Sc₃NiSn₂ (Pnma, no. 62)
functional: r2SCAN meta-GGA
states at Fermi level with spin-orbit coupling: 0.40 per eV per atom

PdGa₃Sn (P2₁/m, no. 11)
functional: r2SCAN meta-GGA
states at Fermi level with spin-orbit coupling: 0.31 per eV per atom

Sr₂Pt₆GeP (Pmmn, no. 59)
functional: r2SCAN meta-GGA
states at Fermi level with spin-orbit coupling: 0.43 per eV per atom

Ba₂Au₇In (P4̄m2, no. 115)
functional: r2SCAN meta-GGA
states at Fermi level with spin-orbit coupling: 0.41 per eV per atom

TmAuGe (P6₃mc, no. 186)
functional: r2SCAN meta-GGA
states at Fermi level with spin-orbit coupling: 0.10 per eV per atom

Ru₂Rh₆Pt (C2/m, no. 12)
functional: r2SCAN meta-GGA
states at Fermi level with spin-orbit coupling: 1.08 per eV per atom
cohesive energy with spin-orbit coupling: 5.43 eV/atom

Au₈In₃Sn (Cm, no. 8)
functional: r2SCAN meta-GGA
states at Fermi level with spin-orbit coupling: 0.35 per eV per atom

Y₄PtGa₃ (Pmm2, no. 25)
functional: r2SCAN meta-GGA
states at Fermi level with spin-orbit coupling: 0.81 per eV per atom